formula & space group & case & functional & remark & surface energy [J/m²] \\
\hline
(001) FeSbSe surface & P2$_{1}$/c, no. 14 & 11.3 Å film & r2SCAN+rVV10 & doubtful: it includes the strain energy of another functional's geometry & 0.97 \\